DFT results

## glassy CaMgSi2O6, reaction Si-O + NH3 → Si-NH2 + H-O of one molecule with one Si-O bond, one site chosen for a low-lying TS, d(Si–O) = 1.7 Å, ∠Si–O–Si = 126°, 5 O on the attacked Si, 2 Si on the leaving O
r²SCAN on r²SCAN+rVV10 geometries results
remark: not checked against measurements; a learned potential made the glass; other bonds change too; the search is unsure in glasses with a metal
energy of the pre-reaction complex relative to the gas-phase molecule and the bare glass: 0.74 eV

## glassy Al3O3N, reaction Al-O + NH3 → Al-NH2 + H-O of one molecule with one Al-O bond, for a single 1.98 Å bond selected for its low transition-state energy, attacked Al coordinated by 4 O and 1 N, leaving O by 3 Al at 89° and 138° to that bond
rev-vdW-DF2 on r²SCAN+rVV10 geometries results
remark: not checked against measurements; a learned potential made the glass; other bonds change too; the search is unsure in glasses with a metal
energy of the pre-reaction complex relative to the gas-phase molecule and the bare glass: 0.67 eV